Simulation summary

compound	space group	system	method	remark	result
monoclinic HfO2	P21/c	Os on Hf's site, net spin 3 μB at charge +1 and 2 μB at charge 0	DD-r2SCAN	such barriers missed their lab check, and real ones can be far lower	ΔE<sub>b</sub> for e⁻ capture (Marcus), initial charge state +1 1.96 eV
gaseous RuO(C2H5)Cp(CO)	-	-	r2SCAN-D4//ωB97X-D3(BJ)	the singlet is spin-contaminated, so the true gap may be twice this	singlet–triplet splitting E(S) − E(T) 7.9 kJ mol⁻¹
amorphous InGaZnO_x (In/Ga/Zn molar ratio 1/4/1)	-	O atom (neighbours Ga at 1.83 Å (which has 4 O), Ga at 1.89 Å (5 O), Zn at 2.16 Å (4 O); 2.3 Å from the defect) at an O vacancy holding two H (charge 0; as two H on metals; the missing O was bonded to 3 Ga; nearest metals Ga at 1.8 Å, Ga at 2.0 Å, Ga at 2.4 Å, Ga at 2.8 Å and Zn at 3.2 Å)	HSE06 ΔSCF on r2SCAN geometries	not checked against measurements; a learned potential made the glass	O 1s chemical shift in binding energy, referenced to the average of all O sites in the defect-free film -0.41 eV
tetragonal Mo<sub>5</sub>Si<sub>3</sub>	I4/mcm, tetragonal	Mo-site vacancy	RPBE	the same calculation in r2SCAN missed its lab check on diffusion in compounds	c-axis migration barrier 1.95 eV; activation energy for diffusion along c (formation + migration), stoichiometric crystal at 300 °C 2.95 eV
the gas-phase reaction WCl5 + SiH3NHSiH3 → W(N(SiH3)2)Cl4 + HCl	-	second reactant: a molecular model of an imide bridge; surface modeled: silicon nitride	PW6B95-D3(BJ)//ωB97X-D3(BJ)	not checked against measurements; strong spin-orbit coupling is left out	heat of reaction ΔH at 298 K -20.1 kJ mol⁻¹
monoclinic ZrO<sub>2</sub>, space group P21/c, doped with strontium (6.25% of cation sites) and containing 3.12% compensating oxygen vacancies	-	no applied stress, one SQS realization with cell contents Zr<sub>30</sub>Sr<sub>2</sub>O<sub>62</sub>	HSE06 on r2SCAN+rVV10 geometries	not checked against measurements	energy above the polar orthorhombic phase (Pca2_1) -29.1 meV per formula unit
one Ir atom on defect-free freestanding single-layer GaSe	-	-	rev-vdW-DF2 on r2SCAN+rVV10 geometries	the same calculation in r2SCAN+rVV10 missed its lab check; may not be converged	transition-state energy for penetration relative to the free atom -2.12 eV
gaseous MoO2HCl⁺	-	doublet, rearranged, cation of: chlorohydridodioxomolybdenum	ωB97X-D3(BJ)	-	Hirshfeld partial charge on molybdenum 1.13 e; least positive Hirshfeld charge at a single O center -0.24 e; most positive stockholder (Hirshfeld) charge of any O atom -0.17 e; Hirshfeld partial charge on hydrogen 0.27 e; Hirshfeld partial charge on chlorine 0.03 e; net Hirshfeld spin population at the Mo site 0.93